Ta2TiPt2Se10 (Cm)
functional: r²SCAN+D3(BJ)
formation energy: -0.78 eV per atom

orthorhombic MoRu4Ni3 (Pmm2), Co at the Ru position (next to 4 Mo, 4 Ni and 4 Ru), site fraction 1/16
functional: PBEsol
unit-cell parameter a: 2.667 Å
b-axis length: 8.326 Å
length of lattice vector c: 4.484 Å
average distance from the dopant site to its 12 nearest neighbors: 2.584 Å
relative variation of the volume per atom: -0.902 %